Ba3CaSi2 in Ibam by DFT (r2SCAN) => distance to the next valence band 0.01 eV
PbSbSe2F in P4/nmm by r2SCAN+rVV10 => distance to the next valence band 0.04 eV
Na2CdPdCl6 in P1 by r2SCAN+rVV10 => distance to the next valence band 0.39 eV
SrAgBrCl2 in P21/m by r2SCAN+rVV10 => distance to the next valence band 0.00 eV
Rb4Cd3F10 in I4/mmm by DFT (r2SCAN) => distance to the next valence band 0.02 eV
HoErO2Se in P2_1/m by DFT (r2SCAN) => distance to the next valence band 0.09 eV
Cs3In2Br9 in P6_3/mmc by r2SCAN+rVV10 => distance to the next valence band 0.00 eV
C5H9O4PS in Pna2_1 by r2SCAN+rVV10 => distance to the next valence band 0.00 eV
Ba2Cu2ThS5 in C2/m by DFT (r2SCAN) => distance to the next valence band 0.01 eV
Rb2PbSnBi2 in P3m1 by r2SCAN+rVV10 => distance to the next valence band 0.32 eV
C12H10Cl2N4Zn in C2/c by r2SCAN+rVV10 => distance to the next valence band 0.00 eV
Rb2TiSe2S in P-1 by r2SCAN+rVV10 => distance to the next valence band 0.03 eV
Na4Sn4(C2O4)3F6 in P-1 by DFT (r2SCAN) => distance to the next valence band 0.40 eV
TiCoBi in F-43m by DFT (r2SCAN) => distance to the next valence band 0.00 eV
Cs2TaSI5 in I4mm by r2SCAN+rVV10 => distance to the next valence band 0.00 eV
RbHo2Cu3S5 in Cmcm by DFT (r2SCAN) => distance to the next valence band 0.00 eV